Simulation summary

With r²SCAN+rVV10, we obtain for Mo(110) on Si3N4(0001) (β-silicon nitride structure) an equilibrium interface separation deq of 1.80 Å.
Calculations on cubic CdS (100) with a CuMnAs (001) overlayer with r²SCAN+rVV10 (remark: this method failed a lab check: work of separation) yield a work of separation (WoS) of 2.17 J m-2.
With r²SCAN, we obtain for the HfIr3/SiGe (110) contact an interfacial energy of -0.02 J m-2.
With r²SCAN+rVV10 with HSE06 band edges, we obtain for monolayer GaSe on Al(110) (remark: this method failed a lab check: a barrier's change between two contacts, against spectra) an electron barrier height of 0.639 eV and a hole barrier height of 2.349 eV.